Calculated properties

## PdGa<sub>3</sub> (No. 63)
r²SCAN results
remark: metallic, and in good metals electrons carry most of the heat
bulk over shear modulus: 3.14
longitudinal sound speed: 4.25 km/s
transverse sound speed: 2.01 km/s
mean sound speed: 2.26 km/s
Debye temperature: 263 K
minimum lattice thermal conductivity: 0.71 W/(m K)

## CeY<sub>3</sub>Ru<sub>3</sub> (No. 160)
r²SCAN results
reflectance (450 nm): 51 %
reflectance (550 nm): 53 %
reflectance (633 nm): 54 %
reflectance (650 nm): 54 %

## TiTeSe (No. 10)
r2SCAN+rVV10 results
electrons per atom (filled shells, Se 4p): 4.5
band centre from the Fermi level (filled shells, Se 4p): -3.19 eV

## MnHCl<sub>4</sub> (No. 15)
r2SCAN+U+rVV10 results
mean field temperature: 42 K
Curie Weiss temperature: -32 K
magnon bandwidth: 6.1 meV
fastest magnon speed: 2.7 km/s

## CaLa2ScTe4 (P2/m)
r2SCAN+rVV10 results
reflectance (450 nm): 21 %
reflectance (550 nm): 12 %
reflectance (633 nm): 14 %
reflectance (650 nm): 15 %

## ScRuB<sub>4</sub> (No. 65)
r²SCAN results
nearest neighbours (B–B): 1.69 Å
nearest neighbours (Ru–B): 2.21 Å
nearest neighbours (Sc–B): 2.55 Å

## Sr2HfMoO6 (P21/c)
r2SCAN+U results
elastic constant (C11): 274 GPa
elastic constant (C12): 146 GPa
elastic constant (C13): 107 GPa
elastic constant (C22): 270 GPa
elastic constant (C23): 82.7 GPa
elastic constant (C33): 329 GPa

## Ag<sub>3</sub>ZnIn<sub>2</sub> (No. 15)
r²SCAN results
reflectance (450 nm): 77 %
reflectance (550 nm): 76 %
reflectance (633 nm): 75 %
reflectance (650 nm): 75 %

## MgNi<sub>3</sub>Sn<sub>3</sub> (No. 148)
r²SCAN results
volume: 17.9 Å³ per atom

## ScPdCuIn (No. 216)
r²SCAN results
reflectance (450 nm): 29 %
reflectance (550 nm): 39 %
reflectance (633 nm): 64 %
reflectance (650 nm): 67 %

## Bi<sub>2</sub>CoPdO<sub>6</sub> (No. 14)
r2SCAN+U results
quadrupole coupling size (Co): 94.3 MHz
highest NQR line (Co): 20.0 MHz

## Ag<sub>3</sub>TcCl<sub>8</sub> (No. 21)
r2SCAN+rVV10 results
states at the Fermi level per eV per atom of its element (Ag 4d): 0.77
states at the Fermi level per eV per atom of its element (Tc 4d): 0.28
states at the Fermi level per eV per atom of its element (Cl 3p): 0.38

## Sr<sub>3</sub>Ag<sub>2</sub> (No. 127)
r²SCAN results
reflectance (450 nm): 61 %
reflectance (550 nm): 62 %
reflectance (633 nm): 65 %
reflectance (650 nm): 68 %

## WFe<sub>2</sub>B<sub>4</sub> (No. 71)
r²SCAN results
remark: metallic, and in good metals electrons carry most of the heat
bulk over shear modulus: 1.36
longitudinal sound speed: 7.46 km/s
transverse sound speed: 4.55 km/s
mean sound speed: 5.02 km/s
Debye temperature: 737 K
minimum lattice thermal conductivity: 2.2 W/(m K)

## Cu<sub>5</sub>Sn (No. 12)
r²SCAN results
unscreened plasma energy of free electrons: 8.11 eV
least unscreened plasma energy over polarisations: 7.77 eV
lowest plasmon: 15.11 eV
plasmonic quality −ε1/ε2 at 633 nm: 0.81
sunlight absorbed by an opaque piece: 24 %
daylight through a 10 nm film: 32 %

## VWMo<sub>6</sub> (No. 65)
r²SCAN results
mean Bader charge (V): 0.79 e
mean Bader charge (W): -0.25 e
mean Bader charge (Mo): -0.09 e